HSE06 run on hexagonal NaZnAs (P63mc) finished: theoretical band gap = 1.00 eV
HSE06 run on tetragonal CdHgZn2Se4 (P-42m), +3% shear strain between [110] and [001] (remark: without LO-TO splitting) finished: highest phonon wavenumber at q = 0 (without LO–TO splitting) = 197 cm^-1
rVV10 run on monoclinic NbHgI4 (C2/m) finished: lowest optical-branch frequency at the BZ center (negative for an imaginary mode) = 26.16 cm^-1
r2SCAN run on Ti3NbGa2N2 (P3m1) finished: unit-cell edge length a = 3.010 angstrom, cell parameter along the c axis = 13.43 angstrom, mass per unit volume = 6.365 g/cm^3, mean distance to the closest neighbouring atom = 2.261 angstrom
r2SCAN+rVV10 run on tetragonal Sr2CaAu (P4mm) (remark: doubtful) finished: Fermi velocity averaged over the Fermi surface = 3.790 10⁵ m/s
DD-PBE0 run on HfTiSi2C4 (P3m1) finished: theoretical direct gap Eg,dir = 1.559 eV
MS2 run on zinc-blende CuO finished: electronic density of states near the Fermi level (within about 0.2 eV) = 1.149 states/eV per atom, Fermi velocity averaged over the Fermi surface = 2.888 10⁵ m/s
r2SCAN run on monoclinic SrCaGe2Se4 (P2/m), -1.2% biaxial strain in the (001) plane finished: lowest optical-branch frequency at the BZ center (negative for an imaginary mode) = -39.58 cm^-1, average high-frequency dielectric constant = 9.292, directionally averaged long-wavelength refractive index = 3.048
r2SCAN+rVV10 run on YCo2SiSb (I4mm) finished: heat of formation = -0.60 eV atom⁻¹
HSE06 run on SrGa2Bi (P4/mmm), on the lattice of SrSn2Bi (remark: doubtful) finished: Fermi velocity averaged over the Fermi surface = 6.840 10⁵ m/s
r2SCAN run on cubic AuNiIn (F-43m) finished: cell volume per atom = 19.3 A^3/atom
vdW-DF2 run on tetragonal Mo2RhCu (P4/mmm) finished: cell volume per atom = 15.4 A^3/atom